crystal  symmetry  case  theory  remark  result
VPt  P4/mmm  -  PBEsol  -  N(E) within ~0.2 eV of E_F 0.675 states/eV per atom; average Fermi velocity 4.686 10⁵ m/s
Hf4RhIn  P4/mmm  -  MVS  -  N(E) within ~0.2 eV of E_F 0.544 states/eV per atom
(001) Rh₈Sn surface  I4/mmm, tetragonal  5.8 Å thin film  r2SCAN+D3(BJ)  doubtful  N(E) within ~0.2 eV of E_F 1.701 states/eV per atom
IrCoCuAl  -  (110) film, about 8 Å thick  r²SCAN  -  N(E) within ~0.2 eV of E_F 0.586 states/eV per atom; spin polarisation near the Fermi level -25.52 %; maximum atom-resolved spin moment 1.987 Bohr magnetons
(101̄0) Ba₂Rh surface  P3̄m1, trigonal  15.4 Å thin film  r²SCAN  -  N(E) within ~0.2 eV of E_F 0.707 states/eV per atom
Hf2CuGe  -  (010) film, about 8 Å thick (on the ordered crystal's own axes), with Zn for the outermost Cu  PBEsol  -  N(E) within ~0.2 eV of E_F 0.855 states/eV per atom
TiRuRhZn  -  (110) film, about 8 Å thick  mBEEF  -  N(E) within ~0.2 eV of E_F 0.567 states/eV per atom
LaCoGe2  Cmcm  -  PBEsol  -  N(E) within ~0.2 eV of E_F 0.589 states/eV per atom